Computed values

With r²SCAN, we obtain for triclinic TlC3H2Se (P-1, #2) a 45 component of the elastic stiffness tensor in Voigt notation of 0.9 GPa, a 46 component of the elastic stiffness tensor in Voigt notation of 0.9 GPa and a 56 component of the elastic stiffness tensor in Voigt notation of -1.2 GPa.
With r2SCAN+rVV10, we obtain for Rb2LiVS4 (Fddd) a 11 component of the elastic stiffness tensor in Voigt notation of 49.7 GPa, a 12 component of the elastic stiffness tensor in Voigt notation of 9.8 GPa, a 13 component of the elastic stiffness tensor in Voigt notation of 8.3 GPa, a 22 component of the elastic stiffness tensor in Voigt notation of 26.6 GPa, a 23 component of the elastic stiffness tensor in Voigt notation of 12.5 GPa and a 33 component of the elastic stiffness tensor in Voigt notation of 32.6 GPa.
Calculations on monoclinic Pd2Au2Zn3 (C2/m, #12) with r²SCAN yield a 46 component of the elastic stiffness tensor in Voigt notation of -8.7 GPa.
Calculations on Y3Cu2Al7 (R-3m) with r²SCAN yield a 11 component of the elastic stiffness tensor in Voigt notation of 181 GPa, a 12 component of the elastic stiffness tensor in Voigt notation of 43.0 GPa, a 13 component of the elastic stiffness tensor in Voigt notation of 53.7 GPa, a 33 component of the elastic stiffness tensor in Voigt notation of 192 GPa, a 44 component of the elastic stiffness tensor in Voigt notation of 78.8 GPa and a 14 component of the elastic stiffness tensor in Voigt notation of -3.9 GPa.
With r²SCAN, we obtain for Mg2ZrTaN4 (P2/m) a 11 component of the elastic stiffness tensor in Voigt notation of 481 GPa, a 12 component of the elastic stiffness tensor in Voigt notation of 112 GPa, a 13 component of the elastic stiffness tensor in Voigt notation of 81.5 GPa, a 22 component of the elastic stiffness tensor in Voigt notation of 467 GPa, a 23 component of the elastic stiffness tensor in Voigt notation of 88.7 GPa and a 33 component of the elastic stiffness tensor in Voigt notation of 398 GPa.
With r²SCAN, we obtain for rhombohedral La3Fe7Ga2 (R-3m, #166) a 11 component of the elastic stiffness tensor in Voigt notation of 134 GPa, a 12 component of the elastic stiffness tensor in Voigt notation of 52.3 GPa, a 13 component of the elastic stiffness tensor in Voigt notation of 54.8 GPa, a 33 component of the elastic stiffness tensor in Voigt notation of 160 GPa, a 44 component of the elastic stiffness tensor in Voigt notation of 38.1 GPa and a 14 component of the elastic stiffness tensor in Voigt notation of 12.9 GPa.
Calculations on monoclinic Pt7In3 (C2/m, #12) with r²SCAN yield a 11 component of the elastic stiffness tensor in Voigt notation of 273 GPa, a 12 component of the elastic stiffness tensor in Voigt notation of 183 GPa, a 13 component of the elastic stiffness tensor in Voigt notation of 159 GPa, a 22 component of the elastic stiffness tensor in Voigt notation of 264 GPa, a 23 component of the elastic stiffness tensor in Voigt notation of 167 GPa and a 33 component of the elastic stiffness tensor in Voigt notation of 274 GPa.
Calculations on cubic CaPd3O4 (Pm-3n, #223) with r²SCAN yield a 11 component of the elastic stiffness tensor in Voigt notation of 292 GPa, a 12 component of the elastic stiffness tensor in Voigt notation of 130 GPa and a 44 component of the elastic stiffness tensor in Voigt notation of 50.5 GPa.